Computed values

Formula  Case  Method  Remark  Result
the reaction Cu(CH3C(O)CHC(CH2)O)* → Cu* + CH3C(O)CHC(CH2)O* on Al-terminated θ-CuAl2(001)  -  harmonic transition-state theory on optB88-vdW//rev-vdW-DF2  the same calculation in rev-vdW-DF2 missed its lab check on barriers; the surface itself rearranges  log10 of the backward rate constant in s⁻¹ (300 °C, per site at unit coverages) 4.5
MeSH adsorbed on α-quartz SiO2(0001) with 9.7 geminal silanols per nm²  associative (non-dissociative) adsorption at 0.70 nm⁻²  r2SCAN+rVV10  -  net Bader charge on the adsorbate 0.07 e; vacuum level shift on adsorption -0.14 eV
Pca2_1 Hf0.5Zr0.5O2:(Gd,Ge) with 12.5% Gd and 6.25% Ge on the cation sublattice and 3.12% charge-compensating V_O on the O sublattice  σ = 0, single SQS configuration, Hf13Zr13Gd4Ge2O62  PBEsol  not checked against measurements  Hill bulk modulus 190 GPa; Hill shear modulus 77 GPa
α-Al2O3(0001) hydroxylated to 15.3 bridge-bonded OH per nm²  ordered monolayer of the aminosilane C10H17NSi (O-H* + R-SiMe2(NMe2) → O-SiMe2R* + HNMe2, R = phenyl), 2.04 × 10¹⁴ molecules/cm², 2 per cell  rev-vdW-DF2  this kind of calculation missed its lab check  monolayer thickness (from the uncoated surface's top atom to the molecules', not counting H) 4.6 Å